Simulation summary

| Compound | Space group | Functional | Result |
|---|---|---|---|
| TlLa2IO8 | C2/m, No. 12 | DFT-r2SCAN | EFG tensor eigenvalue Vzz for I 2.20 ×10²¹ V/m²; (Vxx − Vyy)/Vzz at the I site 0.10; absolute value of eQV_zz/h at the iodine nucleus 36.6 MHz; frequency of the uppermost I NQR line 11.0 MHz |
| YCuS2 | R-3m, No. 166 | r2SCAN+rVV10 | calculated band gap 2.0 eV |